amorphous SiBCN with 8% H (modelled as Si28B24N54C8H10), reaction B-N + CH3OH → B-OCH3 + H-N of one molecule with one B-N bond, at one 1.46 Å bond picked for a low transition state, with the attacked B bonded to 2 N and 1 C, and the leaving N to 1 B and 2 Si at angles of 109° and 114° to the bond; PBE0-D3(BJ) on r2SCAN+rVV10 geometries (remark: the glass is a bond-switching model; this glass's gap and easiest reactions may be those of defects; the attacked bond doesn't fully break); theoretical Γ-point band gap of the cell at the transition state: 4.48 eV; theoretical Eg(Γ) of the product cell: 4.46 eV
α-AlF3(01-12), six-coordinated site, reaction AlI2* + F* → Al vacancy + AlFI2(g) at a top Al atom (originally bonded to 6 F), 1.92 nm² cell; ωB97M-V//r2SCAN+rVV10 (remark: not checked against measurements; a state may be metastable); ΔE_des of the etch product: 4.68 eV
wurtzite gallium nitride, (Mn_Ga–F_i) defect complex, charge +2, spin 1/2, about Cs symmetry, nucleus: Ga with 4 N at 1.90 to 2.03 Å, 3.51 Å from the atom with the most spin; r2SCAN on HSE06 geometries (remark: may be spin-contaminated); nuclear quadrupole coupling constant (NQCC) of gallium-69: 58.4 MHz; net unpaired spin inside the atomic Voronoi polyhedron: 0.001 electrons
pre-reaction complex of the gas-phase insertion IrCl(CO)3 + SiF2 → Ir(SiClF2)(CO)3, singlet; ωB97M-V//ωB97X-D3(BJ) (remark: not checked against measurements); H_rel (298 K, separated reactants as zero): -76.9 kJ mol⁻¹
Al8SbAs7 (space group F-43m), Ta_i, an ordered alloy; DFT-HSE06; closest tantalum–aluminum distance, charge state +2: 2.70 Å; closest tantalum–aluminum distance, charge state +1: 2.63 Å; closest tantalum–aluminum distance, charge state 0: 2.57 Å
tungsten (110) surface, bare before adsorption, with 3.5 × 10¹⁴ I atoms/cm² adsorbed, reaction HI(g) → I(surface) + 1/2 H2(g), 0.85 nm² cell; rev-vdW-DF2//r2SCAN+rVV10 (remark: r2SCAN+rVV10 missed its lab check); cumulative average reaction energy up to this coverage, starting from zero: -2.47 eV
Y,W:HfO2, orthorhombic Pbcn, 12.5% Y + 6.25% W on cation sites, stress-free, one quasi-random Hf26Y4W2O64 cell; r2SCAN+rVV10; mean qB(Y): 2.26 e; mean qB(Hf): 2.73 e; mean qB(W): 3.15 e; mean qB(O): -1.35 e
amorphous oxide with a metal composition of In:Ga:Zn = 3:2:1, O atom (bonded to 2 In and 1 Ga at 1.91 to 2.11 Å), defect-free, quenched sample 3; DFT-r2SCAN (remark: such values missed their lab check; a learned potential made the glass); ¹⁷O C_Q: 3.44 MHz; electric field gradient asymmetry parameter: 0.28
amorphous oxide with a metal composition of In:Ga:Zn = 2:1:2, O atom (bonded to 4 Zn; to 3 Zn without the defect; 3.98 Å from the defect) at interstitial H (charge -1; as a hydroxyl; nearest metals Zn at 2.6 Å, In at 2.6 Å, In at 2.9 Å, In at 2.9 Å and In at 3.0 Å); DFT-r2SCAN (remark: such values missed their lab check; a learned potential made the glass; it may ionize in a larger cell; metals trap two of the electrons, and in HSE06 such forms are almost never as stable as charge +1); ¹⁷O C_Q: 3.44 MHz; electric field gradient asymmetry parameter: 0.81
the reaction Co(CH3C(O)CHC(CH2)O)(acac)2* → Co(acac)2* + CH3C(O)CHC(CH2)O* on Al/Co-terminated CoAl(110), acac: acetylacetonate; harmonic transition-state theory on RPBE//rev-vdW-DF2 (remark: the program warned about an electronic state; close to its periodic image, so may depend on the cell's size; no saddle was found on the path); log10 of the reverse rate constant in s⁻¹ at 300 °C, per site at unit coverages: 0.8
short-circuited SrIrO3(001)/wurtzite GaN(0001)/SrIrO3(001) capacitor with IrO2-terminated electrodes, 8 cation planes thick, cubic perovskite SrIrO3 strained to fit the film, single domain; HSE06 band edges on the r2SCAN+rVV10 line-up (remark: this method missed its lab check; an electrode reconstructed; an interface reacted; sensitive to spin; in GaN, electron barriers came out too high and hole barriers too low); electron Schottky barrier height with polarization pointing away from the interface: 1.65 eV; n-type SBH (polarization into the interface): 1.48 eV; depth of the valence-band maximum below the electrode Fermi level (P away from the interface): 1.61 eV; p-type SBH (polarization into the interface): 1.78 eV
H3PO4 attack on a MoO2(OH)-OMoO2OH cluster representing MoO3 with Mo–O bond rupture in aqueous medium, 4 further explicit waters, etchant at 1 mol/L, a path on which the metal first binds the new group; r2SCAN-D4/SMD//B3LYP-D4 (remark: this method missed its lab check; includes the metal's uptake of water; the metal may hold too few waters; forms with a further bridge, which can be much lower, were left out); reactant-complex free energy at 25 °C, referenced to the free reactants: -19.9 kJ mol⁻¹; free energy of the Mo–O bond-forming transition state TS1 relative to the isolated reactants at 25 °C: -11.8 kJ mol⁻¹; relative free energy ΔG of IM1 at 25 °C (bond still intact, new ligand other than water at the metal centre, separated reactants taken as zero): -27.6 kJ mol⁻¹; Gibbs free energy change from the isolated reactants to the second transition state (hydrogen transfer) at 25 °C: -3.2 kJ mol⁻¹; Gibbs free energy of the second intermediate (bond intact, new non-water ligand on the metal) relative to the separated reactants at 25 °C: -6.9 kJ mol⁻¹; Gibbs energy ΔG of the Mo–O bond-breaking transition state TS3 at 25 °C referenced to infinitely separated reactants: 12.5 kJ mol⁻¹
bare monoclinic HfO2(001), C atom (in C4H10Al; bonded to 2 H, C and Al) of reacted AlEt3 (split into C4H10Al (on Hf and O) and C2H5 (on Hf)), coverage 0.95 per nm²; PBEsol ΔSCF on r2SCAN+rVV10 geometries (remark: not checked against measurements; the surface is metastable, as it has a lower form; other products may be lower); ΔBE(C 1s) vs. C bonded to 2 H, C and Al in AlEt3(g): -0.51 eV
polar orthorhombic (Pca21) ZrO2 with Lu on 6.25% of the cation sites and compensating vacancies on 1.56% of the O sites, (001) film at 0% biaxial strain, one quasi-random Zr30Lu2O63 cell, uniform polarization reversal through the tetragonal structure; DFT (LDA) (remark: the same calculation in r2SCAN+rVV10 missed its lab check; real films switch at far lower fields); theoretical intrinsic coercivity from the steepest slope of the polarization-reversal path, forward: 7.9 MV/cm; intrinsic switching field from the maximum slope of the energy path, backward: 6.6 MV/cm
one In atom on free-standing pristine monolayer h-BN, at 4% biaxial tension, where it lands; r2SCAN+rVV10; QB(In): 0.09 e; site-projected moment of In (Hirshfeld scheme): 0.76 Bohr magnetons; net spin moment: 1 Bohr magnetons; shortest In–N distance d_min: 2.90 Å; shortest In–B distance d_min: 3.17 Å
OH-terminated amorphous InGaZnO4 (6.9 OH nm⁻²), band of the bend of OH bonded to Ga and In (mixed with the bend of OH bonded to two Zn; the lower in wavenumber of 2 such; one mode per cell) at the reacting site before the step O-SiH3* + H2O → O-SiH2(OH)* + H2 (earlier: SiH3(NiPr2) binds at O-H and loses NiPr2 as HNiPr2), 1.2 nm² cell; r2SCAN+rVV10 (remark: not checked against measurements; one small patch, and a learned potential made the glass); surface-normal component of the infrared intensity per cell: 3.8 km/mol
bare RuAl(110), surface Ru atom (bonded to H, 6 Al and 4 Ru, and to C and Pt of the adsorbate; 0.3 Å above the adsorbate-free surface's top heavy atom) beside intact adsorbed Pt(MeCp)Me3, coverage 1.00 per nm²; r2SCAN ΔSCF on r2SCAN+rVV10 geometries (remark: its lab check passed, but had no case like this; partly dissociated, with a bond stretched by over 18%; at best metastable, as a reacted form is lower); Ru 3d5/2 relative binding energy (substrate line set to zero): 0.36 eV; initial-state contribution to the Ru 3d5/2 core-level shift relative to the substrate peak: 0.49 eV; final-state component of the Ru 3d5/2 CLS (referenced to the substrate line): -0.13 eV
Rh (space group Fm-3m), Ti-C pair (Ti on Rh's site and interstitial C), 108-site supercell, 3.36 Å apart, sharing 3 host neighbours, C beside 6 Rh; RPBE on rescaled r2SCAN geometries (remark: not checked against measurements); binding energy of the complex (positive if association is favoured): 0.092 eV
monoclinic zirconia (space group P2_1/c), Y_Zr, net spin 2 μB at charge +1 and 1 μB at charge 0, in a metastable form at charge 0; DFT-HSE06 (remark: the same atoms are lower as another defect; from an extrapolated curve; such values missed their lab check); Franck–Condon energy EFC in final charge state +1, from the ground-state geometry of initial charge state 0: 1.09 eV; dimensionless Huang–Rhys coupling constant S for the defect relaxing in charge state +1 from its charge 0 geometry: 30
the reaction SiH3Cl* → SiH3* + Cl* on Ru/Si-terminated CsCl-type RuSi(110) precovered with 12.3 F per nm², 0.97 nm² cell; harmonic transition-state theory on optB88-vdW//rev-vdW-DF2 (remark: the same calculation in rev-vdW-DF2 missed its lab check on clean surfaces' barriers; the layer has a lower arrangement that the search missed; the barrier may be far too high, as the path may not begin at the reactant's lowest pose; the surface itself rearranges; counts from the reactant's rearranged layer; the top may be too high, as its layer is in a higher form than the reactant's; may include a further rebuilding of the surface; only an estimate, as no saddle converged); log10 of the reactive sticking probability at 300 °C, assuming no blocking by the layer: -14.1
SiCl4* dissociation into SiCl3* and Cl* on Si-terminated Mo3Si(110) with 11.8 preadsorbed N atoms per nm², 1.35 nm² cell; optB88-vdW//rev-vdW-DF2 (remark: the same calculation in rev-vdW-DF2 missed its lab check on clean surfaces' barriers; the surface itself rearranges; the layer rearranges into a lower form than its reference; the layer has a lower arrangement that the search missed; counts from the reactant's rearranged layer; may include a further rebuilding of the surface); energy barrier for the surface reaction from the adsorbed initial state: 0.43 eV
interstitial O near the interface of amorphous HfO2 on amorphous In3GaZn2O8, 1.4 Å into the amorphous HfO2 from interface 2, bonded to 2 Hf + 1 O at charge 0, bonded to 2 Hf + 1 Zn at charge -2; DFT-r2SCAN (remark: one site in one model; the defect moves or rebonds away from this site; not converged with the cell's size; the same calculation in HSE06 missed its lab check); E(0/-2) − EV, with EV of amorphous In3GaZn2O8: 0.93 eV
TiSi (space group Pnma), Zn migration by the interstitial mechanism, axes b < c < a; DFT-r2SCAN; Q_Bader(Zn), lowest-energy state: -0.69 e; magnetic moment of Zn in the lowest-energy state: 0 Bohr magnetons; relaxation volume in the lowest-energy state: 17.2 Å3; shortest Zn-Ti distance in the lowest-energy state: 2.33 Å; shortest Zn-Si distance in the lowest-energy state: 2.34 Å
additional silicon atom in the amorphous Ru50Ti50 matrix, relaxed from the largest voids, mean over sites; DFT-r2SCAN (remark: not checked against measurements; a learned potential made the glass; the glass settled further at some sites; some hops end in hardly any well); saddle-point solution energy of the lowest-barrier hop vs. bulk Si: -0.13 eV
Sn_5/TiC(100) (clean surface), unreacted with the surface; r2SCAN+rVV10 (remark: this method missed its lab check; a larger cell may hold a lower, longer shape); E(heaped or upright) − E(flat-lying): 1.25 eV
amorphous SiO2 with 4.1 Si-CH3 groups/nm², O atom (in a molecule with no bond to the surface; bonded to C and Hf) of intact adsorbed Hf(MeCp)2Me(OMe), coverage 0.69 per nm²; PBEsol ΔSCF on r2SCAN+rVV10 geometries (remark: not checked against measurements; one small patch, and a learned potential made the glass); core-level O 1s binding-energy shift (relative to O bonded to C and Hf in gaseous Hf(MeCp)2Me(OMe)): -0.99 eV
4H-silicon carbide, (As_Si–Si_C) defect complex, in its lowest form at each charge; DFT-HSE06 (remark: not checked against measurements); lowest principal value of the force dipole tensor at defect charge q = -1, Fermi level at the top of the valence band (positive when it dilates the crystal): 17.7 eV; intermediate principal double-force moment of the defect (elastic dipole, positive = expansive), charge -1, Fermi level at the top of the valence band: 31.4 eV; largest eigenvalue of the defect force-dipole tensor at charge -1, with the Fermi level at the valence band edge (positive when the defect expands the lattice): 39.1 eV
the aqueous oxidation of the Si-Ge bond of SiH(OH)2-GeH3 (a cluster model of SiGe) by H2O2 with HCl, 3 further explicit waters, etchant at 1 mol/L, its parts already together, multistep oxidation; r2SCAN-D4/SMD//B3LYP-D4 (remark: this method missed its lab check); Gibbs free energy of the product complex relative to the separated reactants at 25 °C: -468.7 kJ mol⁻¹
amorphous oxide of In and Ga in the atomic ratio 1:2, In atom (with a share of the trapped electrons; neighbours O at 2.10, 2.10 and 2.17 Å; nearest metal Ga at 2.50 Å; 4.76 Å from the defect) at interstitial H (charge -1; as a hydroxyl; nearest metals Ga at 2.3 Å, Ga at 2.4 Å, Ga at 2.6 Å, Ga at 3.0 Å and In at 3.3 Å); HSE06 on r2SCAN geometries (remark: such values missed their lab check, which had only other elements; a learned potential made the glass; metals trap two of the electrons, and in HSE06 such forms are almost never as stable as charge +1); QCC C_Q for In-115: -438 MHz; electric field gradient asymmetry parameter: 0.61
boron nitride (space group F-43m), (C_N–V_N) defect complex, charge +1, spin 1/2, about Cs symmetry, nucleus: B with 3 N at 1.50 Å, with the most spin; PBEsol on HSE06 geometries; isotropic ¹¹B hyperfine coupling constant: 22.4 MHz; b(¹¹B) (A∥ = a + 2b): 12.8 MHz; CQ(¹¹B): 2.99 MHz; net unpaired spin inside the atomic Voronoi polyhedron: 0.215 electrons
Ca/Ta-codoped Hf0.5Zr0.5O2 in the antipolar Pbca phase, 3.12 cation% Ca and 6.25 cation% Ta, stress-free, one quasi-random Zr15Hf14Ta2CaO64 cell; r2SCAN+rVV10; effective CN of Ca: 6.8; average length of bonds to Ca: 2.300 Å; effective CN of O: 3.4; average length of bonds to O: 2.133 Å
the gas-phase ligand exchange RuCl4 + AlI3 → RuCl3I + AlClI2; transition-state theory with Eckart tunneling on ωB97M-V//ωB97X-D3(BJ) (remark: not checked against measurements; in ωB97M-V at 300 °C it's limited by collisions, so only an upper bound; a ground state's spin is unsure; overstated, as the saddle lies below the reactants); decadic logarithm of the reaction rate constant in cm³ per molecule per second at 100 °C in the high-pressure limit: -9.7; decadic logarithm of the reaction rate constant in cm³ per molecule per second at 200 °C in the high-pressure limit: -9.7; decadic logarithm of the reaction rate constant in cm³ per molecule per second at 300 °C in the high-pressure limit: -9.7; decadic logarithm of the reaction rate constant in cm³ per molecule per second at 400 °C in the high-pressure limit: -9.7